Task: estimate the PBEsol on r2SCAN+rVV10 geometries result for a free-standing (101) film of 8 cation layers cut from polar orthorhombic (Pca21) Hf0.5Zr0.5O2 (polar axis c, Hf and Zr in alternate planes, with 1 × (F⁻ added on the positive face and H⁺ added on the negative face) per 37 Å² cell) (remark: not checked against measurements).
Answer: surface energy (mean of both faces, relative to the crystal and free HF at 0 K) 1.10 J/m², energy relative to the bulk monoclinic (P21/c) phase and free HF at 0 K 370.3 meV per cation, energy of the crystal that it was cut from relative to the bulk monoclinic (P21/c) phase 55.2 meV per cation and energy change from the bare film (per pair of charges put on the faces, taking up HF, negative if favorable) -3.373 eV

Task: estimate the LDA on r2SCAN+rVV10 geometries result for a free-standing (101) film of 4 cation layers cut from anatase (I41/amd) TiO2 (at -2% biaxial strain, bare) (remark: not checked against measurements).
Answer: surface energy (mean of both faces, relative to the equally strained crystal) 0.76 J/m² and magnitude of the difference between its faces' vacuum levels 0.01 eV

Task: estimate the LDA on r2SCAN+rVV10 geometries result for a free-standing (001) film of 8 cation layers cut from α-PbO2-type (Pbcn) GeO2 (indexed on a 4.3 × 5.3 × 4.8 Å cell, bare) (remark: not checked against measurements).
Answer: surface energy (mean of both faces) 1.76 J/m², energy relative to the bulk rutile (P42/mnm) phase 406.3 meV per cation, energy of the crystal that it was cut from relative to the bulk rutile (P42/mnm) phase 91.3 meV per cation and magnitude of the difference between its faces' vacuum levels 0.00 eV

Task: estimate the r2SCAN+rVV10//rev-vdW-DF2 result for the (011) face of PtSi in Pnma (outer planes as cut: Pt2/Si2/Si2/Pt2 at depths of 0.0/0.9/1.9/2.7 Å, axes: 5.7 × 3.6 × 6.0 Å) (remark: not checked against measurements).
Answer: surface energy 2.21 J/m²

Q: What does r2SCAN on r2SCAN+rVV10 geometries give for a free-standing ZrO2 slab (parent phase: tetragonal P42/nmc, orientation: (110), cation layers: 6) (3.6 × 3.6 × 5.2 Å cell setting, +1.5% equibiaxial strain, adsorbate-free, no symmetry breaking allowed) (remark: not checked against measurements; keeps its phase only while its symmetry is held)?
A: The surface energy (mean of both faces, relative to the equally strained crystal) is 1.97 J/m², the energy relative to the bulk monoclinic (P21/c) phase without strain is 650.6 meV per cation and the magnitude of the difference between its faces' vacuum levels is 0.00 eV.

Task: estimate the HSE06 on r2SCAN+rVV10 geometries result for a freestanding HfO2 membrane with (001) faces and 6 cation layers, derived from the monoclinic P21/c polymorph (bare slab subjected to a biaxial strain of -3%) (remark: not checked against measurements).
Answer: surface energy (mean of both faces, relative to the equally strained crystal) 1.46 J/m², energy relative to the bulk monoclinic (P21/c) phase without strain 463.0 meV per cation, energy of the equally strained crystal that it was cut from relative to the bulk monoclinic (P21/c) phase without strain 87.7 meV per cation and magnitude of the difference between its faces' vacuum levels 0.00 eV

Task: estimate the HSE06 on r2SCAN+rVV10 geometries result for a free-standing (110) film of 9 cation layers cut from rock salt (Fm-3m) MgO (bare) (remark: not checked against measurements).
Answer: surface energy (mean of both faces) 2.40 J/m², energy relative to the bulk rock salt (Fm-3m) phase 413.4 meV per cation and magnitude of the difference between its faces' vacuum levels 0.00 eV

Task: estimate the LDA on r2SCAN+rVV10 geometries result for a free-standing (11-20) film of 7 cation layers cut from α (corundum, R-3c) Ga2O3 (indexed on a 5.0 × 5.0 × 13.4 Å cell, bare) (remark: not checked against measurements).
Answer: surface energy (mean of both faces) 1.76 J/m², energy relative to the bulk β (C2/m) phase 297.9 meV per cation, energy of the crystal that it was cut from relative to the bulk β (C2/m) phase -6.1 meV per cation and magnitude of the difference between its faces' vacuum levels 0.00 eV

Task: estimate the PBEsol on r2SCAN+rVV10 geometries result for a freestanding AlN thin film with (10-10) orientation and 6 cation layers derived from the wurtzite structure (P63mc) ((2×1) cell, 3 HF(ads)/31 Å² on each side) (remark: not checked against measurements).
Answer: surface energy (mean of both faces, relative to the crystal and free HF at 0 K) -1.41 J/m², energy relative to the bulk wurtzite (P63mc) phase and free HF at 0 K -225.2 meV per cation and energy change from the bare film (per HF taken up, negative if favorable) -2.411 eV

Q: What does rev-vdW-DF2 give for the (001) face of Al2Cu in I4/mcm (outer planes as cut: Cu2/Al4/Cu2/Al4 at depths of 0.0/1.2/2.4/3.7 Å, axes: 6.0 × 6.0 × 4.9 Å) (remark: not checked against measurements)?
A: The surface energy (at mid-range chemical potentials) is 1.88 J/m², the surface energy (Al-poor limit) is 1.86 J/m² and the surface energy (Al-rich limit) is 1.90 J/m².

Q: What does r2SCAN+rVV10//rev-vdW-DF2 give for the (001) face of AlCu in C2/m (outer planes as cut: Al/Al/Cu2/AlCu at depths of 0.0/0.2/1.5/2.8 Å, axes: 12.1 × 4.1 × 6.9 Å) (remark: not checked against measurements)?
A: The surface energy (at mid-range chemical potentials) is 1.87 J/m².

Q: What does rev-vdW-DF2 give for the (01-12) surface of Ni2Al3 in P-3m1 (axes: 4.0 × 4.0 × 4.9 Å) (remark: not checked against measurements)?
A: The surface energy is 1.96 J/m².

Q: What does LDA on r2SCAN+rVV10 geometries give for an unsupported 16-cation-layer slab model of the rutile (P42/mnm) SnO2 (001) surface (bare surfaces) (remark: not checked against measurements)?
A: The surface energy (mean of both faces) is 2.24 J/m², the energy relative to the bulk rutile (P42/mnm) phase is 393.8 meV per cation and the magnitude of the difference between its faces' vacuum levels is 0.00 eV.

Q: What does optB88-vdW//rev-vdW-DF2 give for the (102) face of RhSi in Pnma (outer planes as cut: Si/Rh/Rh/Si at depths of 0.0/0.6/1.1/1.7 Å, axes: 5.6 × 3.1 × 6.4 Å) (remark: not checked against measurements)?
A: The surface energy is 2.47 J/m².

Task: estimate the one-shot HSE06 on r2SCAN+rVV10 orbitals and geometries result for a free-standing (0001) film of 2 cation layers cut from wurtzite (P63mc) GaN (2×2 cell, with 3 × (F⁻ added on the positive face and H⁺ added on the negative face) per 35 Å² cell) (remark: not checked against measurements).
Answer: surface energy (mean of both faces, relative to the crystal and free HF at 0 K) 0.15 J/m² and energy relative to the bulk wurtzite (P63mc) phase and free HF at 0 K 82.0 meV per cation